| crystal | case | method | remark | result |
|---|---|---|---|---|
| two-atom system of uncharged B and Nb in free space | lowest electronic state found, relative to the separate atoms | scalar-relativistic Hartree-Fock | not checked against measurements | interaction energy at a separation of 1.5 Å 2.989 eV; interaction energy at a separation of 1.6 Å 1.730 eV |
| two-atom system of uncharged In and La in free space | lowest electronic state found, relative to the separate atoms | scalar-relativistic Hartree-Fock | not checked against measurements | interaction energy at a separation of 1.4 Å 66.19 eV; interaction energy at a separation of 1.5 Å 47.12 eV; interaction energy at a separation of 1.6 Å 33.65 eV; interaction energy at a separation of 1.8 Å 17.21 eV; interaction energy at a separation of 2 Å 8.844 eV; interaction energy at a separation of 2.2 Å 4.436 eV |
| two-atom system of uncharged B and Mn in free space | lowest electronic state found, relative to the separate atoms | scalar-relativistic Hartree-Fock | not checked against measurements | interaction energy at a separation of 0.8 Å 56.76 eV; interaction energy at a separation of 0.9 Å 34.25 eV; interaction energy at a separation of 1 Å 22.02 eV; interaction energy at a separation of 1.1 Å 15.05 eV; interaction energy at a separation of 1.2 Å 10.65 eV; interaction energy at a separation of 1.3 Å 7.510 eV |
| two-atom system of uncharged Be and Co in free space | lowest electronic state found, relative to the separate atoms | scalar-relativistic LDA | not checked against measurements | interaction energy at a separation of 1.4 Å -0.685 eV; interaction energy at a separation of 1.5 Å -1.588 eV; interaction energy at a separation of 1.6 Å -2.087 eV |
| two-atom system of uncharged As and La in free space | lowest electronic state found, relative to the separate atoms | scalar-relativistic ωB97M-V | not checked against measurements | interaction energy at a separation of 0.3 Å 10814.6 eV; interaction energy at a separation of 0.35 Å 7342.0 eV; interaction energy at a separation of 0.4 Å 5049.0 eV; interaction energy at a separation of 0.45 Å 3553.4 eV; interaction energy at a separation of 0.5 Å 2590.4 eV; interaction energy at a separation of 0.6 Å 1475.4 eV |
| two-atom system of uncharged O and S in free space | lowest electronic state found, relative to the separate atoms | scalar-relativistic MP2 | not checked against measurements | interaction energy at a separation of 0.1 Å 9595.0 eV; interaction energy at a separation of 0.125 Å 6741.4 eV; interaction energy at a separation of 0.15 Å 4987.9 eV; interaction energy at a separation of 0.2 Å 2990.7 eV; interaction energy at a separation of 0.25 Å 1903.8 eV; interaction energy at a separation of 0.3 Å 1259.5 eV |
| an isolated pair of neutral H and Rb atoms | lowest electronic state found, relative to the separate atoms | scalar-relativistic ωB97M-V | not checked against measurements | interaction energy at a separation of 0.6 Å 62.69 eV; interaction energy at a separation of 0.7 Å 39.26 eV; interaction energy at a separation of 0.8 Å 25.72 eV; interaction energy at a separation of 0.9 Å 17.35 eV; interaction energy at a separation of 1 Å 12.02 eV; interaction energy at a separation of 1.1 Å 8.290 eV |
| two-atom system of uncharged Ar and Rb in free space | lowest electronic state found, relative to the separate atoms | scalar-relativistic LDA | not checked against measurements | interaction energy at a separation of 0.2 Å 12053.3 eV; interaction energy at a separation of 0.25 Å 7369.0 eV; interaction energy at a separation of 0.3 Å 4809.9 eV; interaction energy at a separation of 0.35 Å 3328.9 eV; interaction energy at a separation of 0.4 Å 2403.3 eV; interaction energy at a separation of 0.45 Å 1733.3 eV |
| two-atom system of uncharged K and Rb in free space | lowest electronic state found, relative to the separate atoms | scalar-relativistic ωB97M-V | not checked against measurements | interaction energy at a separation of 3.25 Å -0.325 eV; interaction energy at a separation of 3.5 Å -0.491 eV |
| two-atom system of uncharged Mn and Ni in free space | lowest electronic state found, relative to the separate atoms | scalar-relativistic Hartree-Fock | not checked against measurements | interaction energy at a separation of 0.6 Å 584.9 eV; interaction energy at a separation of 0.7 Å 324.5 eV; interaction energy at a separation of 0.8 Å 191.9 eV; interaction energy at a separation of 0.9 Å 118.3 eV; interaction energy at a separation of 1 Å 74.85 eV; interaction energy at a separation of 1.1 Å 49.67 eV |
| two-atom system of uncharged V and Kr in free space | lowest electronic state found, relative to the separate atoms | scalar-relativistic LDA | not checked against measurements | interaction energy at a separation of 0.6 Å 796.5 eV; interaction energy at a separation of 0.7 Å 487.4 eV; interaction energy at a separation of 0.8 Å 304.6 eV; interaction energy at a separation of 0.9 Å 191.2 eV; interaction energy at a separation of 1 Å 122.7 eV; interaction energy at a separation of 1.1 Å 80.47 eV |
| an isolated pair of neutral Zr and Os atoms | lowest electronic state found, relative to the separate atoms | scalar-relativistic PBE0 | not checked against measurements | interaction energy at a separation of 0.35 Å 10218.7 eV; interaction energy at a separation of 0.4 Å 7019.4 eV; interaction energy at a separation of 0.45 Å 4920.3 eV; interaction energy at a separation of 0.5 Å 3472.2 eV; interaction energy at a separation of 0.6 Å 1843.7 eV; interaction energy at a separation of 0.7 Å 1056.8 eV |